- CuTi5Sb2 [I4/mcm]: r²SCAN bulk modulus 122 GPa
- Ba2AsAt [R-3m]: r2SCAN+rVV10 CBM effective mass 0.45 m0
- ZrTiIr [Pnma]: r²SCAN Zr 4d partial density of states at the Fermi level per eV per Zr atom 0.75, Ti 3d partial density of states at the Fermi level per eV per Ti atom 0.87, Ir 5d partial density of states at the Fermi level per eV per Ir atom 0.19
- CuSiF6·4H2O [P2_1/c]: r2SCAN+rVV10 C46 -2.6 GPa
- Ba4CaInAl5 [P-6m2]: r²SCAN L* (CIELAB colour) 76, color coordinate a* 1, b* 4, CIE 1976 a,b chroma 4
- NpSr2Tl2O6 [C2/m]: r²SCAN convex hull distance ΔE_hull 85 meV atom⁻¹, E_coh per atom 5.14 eV/atom, D_calc 7.08 g/cm^3, formation enthalpy with spin-orbit coupling -2.482 eV/atom
- La4Pt3Si [Pmm2]: r²SCAN mean Bader atomic volume of lanthanum 22.6 Å^3, mean Bader atomic volume of platinum 29.5 Å^3, mean Bader atomic volume of silicon 26.5 Å^3
- Pd2MnNb [P4/mmm]: r²SCAN density of states at the Fermi level 0.41 per eV per atom
- Pt2ZnAl [I4/mmm]: r²SCAN L* (CIELAB colour) 76, color coordinate a* 7, b* 8, CIE 1976 a,b chroma 11
- SrMgAg4 [F-43m]: r²SCAN (remark: metallic, and in good metals electrons carry most of the heat) B/G 3.53, longitudinal elastic wave velocity (vl) 3.51 km/s, transverse elastic wave velocity vt 1.59 km/s, average sound speed v_avg 1.80 km/s, Debye temperature 192 K, minimal lattice thermal conductivity (k_min) 0.48 W/(m K)
- ZnLaC [C2/m]: r²SCAN saturation magnetisation μ_0M_s 0.042 T, spin polarisation at the Fermi level -9 %
- AlZnPd4Hf2 [P-3m1]: r²SCAN Drude plasma energy ħΩ_p 4.77 eV, rms Fermi velocity ⟨v_F²⟩^(1/2) 5.03 ×10⁵ m/s, ρ0λ product 11.7 ×10⁻¹⁶ Ω m², minimum unscreened plasma frequency 4.03 eV, Drude plasma energy (maximum over directions) 5.10 eV, product of resistivity and electron mean free path along the most favourable axis 10.5 ×10⁻¹⁶ Ω m²